| formula | space group | system | theory | result |
|---|---|---|---|---|
| Sr4Mg4SnSb3 | Pm | - | hybrid DFT (HSE06) | N(E) within ~0.4 eV of EF 0.354 states/eV per atom |
| hexagonal FeCo3Ni3 | No. 176 | biaxial ε∥ = -3.6%, (0001) plane | mTASK | N(E) within ~0.4 eV of EF 0.602 states/eV per atom; spin polarisation in the vicinity of the Fermi level -60.01 %; largest local spin magnetic moment μ_spin 2.930 Bohr magnetons |
| ZrNi8 | I4/mmm | no spin | TASK | N(E) within ~0.4 eV of EF 1.460 states/eV per atom |
| orthorhombic TiAg6Al5 | No. 65 | biaxial ε∥ = +1%, (001) plane | SOGGA | N(E) within ~0.4 eV of EF 0.458 states/eV per atom |
| trigonal AgNi8CuSn2 | No. 156 | - | HISS | N(E) within ~0.4 eV of EF 0.458 states/eV per atom |
| monoclinic BaMo2O5 | No. 12 | constrained to the BaTi2O5 lattice | DFT (r2SCAN) | N(E) within ~0.4 eV of EF 0.360 states/eV per atom |
| tetragonal ScCoC | No. 131 | spin-unpolarized | r2SCAN-L | N(E) within ~0.4 eV of EF 0.646 states/eV per atom |
| tetragonal HfTa3Nb4 | No. 139 | - | DFT-PBEsol | N(E) within ~0.4 eV of EF 1.437 states/eV per atom; total energy with respect to the P4/mmm-ordered phase 1.262 meV/atom |
| CoNiZnO4 | Imma | at 5 GPa | BEEF-vdW | N(E) within ~0.4 eV of EF 0.308 states/eV per atom; spin polarisation in the vicinity of the Fermi level 79.96 %; largest local spin magnetic moment μ_spin 0.818 Bohr magnetons |
| hexagonal ScB2N3 | No. 187 | - | DFT (r2SCAN) | N(E) within ~0.4 eV of EF 0.400 states/eV per atom |
| tetragonal Ta3NbMo2 | No. 139 | 56% unlike-species pairs, I4/mmm ordering | TM | N(E) within ~0.4 eV of EF 1.002 states/eV per atom; total energy with respect to the P4/mmm-ordered phase 9.723 meV/atom |
| Hf5ZrSe8 | P1 | +0.5% uniaxial strain along [001] | MVS | N(E) within ~0.4 eV of EF 0.441 states/eV per atom |